We ran rev-vdW-DF2 on the Al(CH3)/W(110) adsorption system and found that its shortest Al–W bond length between adsorbate and surface is 2.65 Å, its d(Al–C) in the adsorbate is 1.96 Å and its d(C–H) in the adsorbate is 1.10 Å.